Calculated properties

We ran revPBE on RuRh [R3̄m] and found that its density of states within about 0.2 eV of the Fermi level is 0.990 states/eV per atom and its mean Fermi velocity is 6.243 10⁵ m/s. When the (010) Ru₃NiPt₂Al₆ surface [Cmmm] (19.2 Å thick) is calculated with DFT-r2SCAN (remark: doubtful), the density of states within about 0.2 eV of the Fermi level is 0.328 states/eV per atom. We ran DFT-PBEsol on LaCu₂Si₂ [I4/mmm] and found that its density of states within about 0.2 eV of the Fermi level is 0.279 states/eV per atom. We ran DFT-PBEsol on the (100) surface of YCu2Ge2 [I4/mmm] (4.0 Å film) and found that its density of states within about 0.2 eV of the Fermi level is 0.307 states/eV per atom. We ran DFT-PBE on the (010) ZrTiSi₂ surface [Pmn2₁] (13.4 Å thick) and found that its density of states within about 0.2 eV of the Fermi level is 0.557 states/eV per atom. When a (001) thin film of TiCu (film thickness ~12 Å) is calculated with DFT-r2SCAN, the density of states within about 0.2 eV of the Fermi level is 1.024 states/eV per atom. We ran DFT-PBEsol on a (100) thin film of ThAgPO (ca. 8 Å thick, in the ordered crystal's own setting) and found that its density of states within about 0.2 eV of the Fermi level is 0.132 states/eV per atom. When the (010) B₃N₂P surface [Cm] (8.0 Å thick) is calculated with DFT-PBE, the density of states within about 0.2 eV of the Fermi level is 0.068 states/eV per atom.